Na6H4ClF (space group C2/m, monoclinic) by HSE06 hybrid DFT -> average distance from the Na site to its 6 nearest neighbors 2.490 Å
NaTlIn2Cl4 (space group P2/m) by GGA-PBEsol -> average distance from the Na site to its 6 nearest neighbors 2.929 Å
In2Ni2Na (space group C2/m, monoclinic) by GGA-PBEsol -> average distance from the Na site to its 6 nearest neighbors 3.075 Å